A surface Ir atom (bonded to H and 9 Ir; level with the adsorbate-free surface's top heavy atom; one of 2 alike) beside reacted SiH4 (split into SiH (on Ir) and 3 × H (on Ir)) on adsorbate-free Ir (111) facet (coverage 0.98 × 10¹⁴ cm⁻²) was studied in r2SCAN on r2SCAN+rVV10 geometries (remark: other products may be lower), where its Q_Bader of Ir (ground state) equals -0.03 e and its q_Bader(Ir) with the core hole (hole charge included) equals -0.19 e.